monoclinic SnLi₂O₃ (space group C2/c) | HSE06 | computed least direct gap: 5.23 eV
calcite (CaCO₃) | BSE on r²SCAN | linear dichroism of the O K edge: 5.46 Mb | depth of the O K edge's first peak under the conduction band by the Bethe-Salpeter equation: 4.2 eV
(10-13) NiLa₂P₂ surface (space group P6₃/mmc), without spin polarization | PBEsol | surface energy: 1.1 J/m2
Sb₂TeSe₂ (space group R-3m) | r²SCAN+D3 | formation energy: -0.2 eV/atom
Cd₃Se₂S (space group Cmc2₁) | r²SCAN | static dielectric constant: 10
Al₂SiTe (space group I-42d) | strained cells' stresses (r²SCAN) | longitudinal modulus, as AMSET was given it: 103 GPa
HfVO4 (space group C2/m) | derived from Berry phases for the Born charges (r²SCAN+U) | largest principal Born charge of V: 5.26 e
Pd₂Ge (space group Pnma) | Meep, on r²SCAN | wire-grid extinction ratio at 248 nm: 25.6 dB | wire-grid transmittance at 248 nm: 44 %
In₂AgSbTe₂ (space group I-4m2) | r²SCAN | formation energy: -0.3 eV/atom
(100) SnNiTh surface (space group F-43m), without spin polarization | r²SCAN | work function: 3.6 eV
Sc2RhB6 (space group Pbam) | r²SCAN | formation energy: -0.8 eV/atom
LaHTe (space group P-6m2), (20-21) surface | r²SCAN | surface energy: 0.8 J/m2
ScBiSr₂O₆ (space group P2₁/c) | r²SCAN | formation energy: -2.7 eV/atom
Ga4Al2O9 (space group C2/m), temperature: 300, mass of: Al, mass: 69.7 | Boltzmann equation in the hybrid HSE06, with Al's mass set to 69.7 | share of the lattice thermal conductivity that is tunnelling between modes at 300 K by the Boltzmann equation in HSE06, with one element's mass changed: 4.99 % | share of the heat-carrying phonons' scattering that is by four-phonon collisions at 300 K by the Boltzmann equation in HSE06, with one element's mass changed: 3.8 % | free path beyond which half of the heat is carried at 300 K by the Boltzmann equation in HSE06, with one element's mass changed: 101.1 nm | lattice thermal conductivity along a at 300 K by the Boltzmann equation in HSE06, with one element's mass changed: 13.93 W/(m K) | lattice thermal conductivity along b at 300 K by the Boltzmann equation in HSE06, with one element's mass changed: 20.02 W/(m K) | lattice thermal conductivity along c at 300 K by the Boltzmann equation in HSE06, with one element's mass changed: 16.30 W/(m K)
Cu₃Ca₂SbO₆ (space group R-3c) | r²SCAN | bulk modulus: 94 GPa
Zn₃Mg₂SeS₄ (space group I-4m2) | Boltzmann equation in r²SCAN+rVV10 | share of the lattice thermal conductivity that is tunnelling between modes at 300 K by the Boltzmann equation in r2SCAN: 1.38 % | ratio of the best direction's lattice thermal conductivity to the worst's at 300 K by the Boltzmann equation in r2SCAN: 1.83 | lattice thermal conductivity in r2SCAN with dispersion forces at 300 K in the worst direction: 8.50 W/(m K) | mean width of the phonons, as a share of their frequency, at 300 K by the Boltzmann equation in r2SCAN: 1.28 % | mean lattice thermal conductivity at 300 K by the Boltzmann equation in r2SCAN: 13.17 W/(m K)
Sc₃As₂Se (space group Immm) | phonons alone in r²SCAN, at 300 K | mean free path of electrons at 300 K in r2SCAN: 11.6 nm
BiGeSbO₆ (space group P312) | r²SCAN | computed band gap: 3.0 eV
TiMnCa₂O₅ (space group Ima2) | HSE06, on the structure from r²SCAN+U | electronic permittivity: 4.16
AuAsS (space group Pca2₁), wavelength: 630, thickness: 600, diameter: 10, bias: 0.5, gap: HSE06, bands: semilocal, shift: 0.85 | HSE06, with r²SCAN's spin-orbit correction and a shift set by hand (remark: with an input set by hand) | computed band gap in the photodiode: 1.68 eV
Hf2GaSi (space group Amm2) | r²SCAN | phonon-limited resistivity at 300 K along the best direction: 11.79 μΩ cm | ratio of the highest to the lowest resistivity by direction: 2.46 | phonon-limited resistivity at 77 K by Ziman's formula in r2SCAN: 3.08 μΩ cm | rise of the phonon-limited resistivity with temperature at 300 K in r2SCAN: 0.367 % per K | Drude lifetime of the electrons at 300 K in r2SCAN: 15.4 fs | plasma energy in r2SCAN: 4.04 eV
Cu₂SiSe₂S (space group Cmc2₁) | Boltzmann equation in r²SCAN | share of the lattice thermal conductivity that is tunnelling between modes at 300 K by the Boltzmann equation in r2SCAN: 2.56 % | ratio of the best direction's lattice thermal conductivity to the worst's at 300 K by the Boltzmann equation in r2SCAN: 1.18 | lattice thermal conductivity in its worst direction at 300 K by the Boltzmann equation in r2SCAN: 3.99 W/(m K) | mean width of the phonons, as a share of their frequency, in r2SCAN at 300 K: 3.3 % | mean lattice thermal conductivity at 300 K by the Boltzmann equation in r2SCAN: 4.23 W/(m K)
pyrochlore Sn₂Dy₂O₇ | r²SCAN | lattice thermal conductivity in its best direction at 300 K by the Boltzmann equation in r2SCAN: 3.45 W/(m K)
(01-12) CoFe₆ surface (space group R-3m) | r²SCAN | work function: 3.8 eV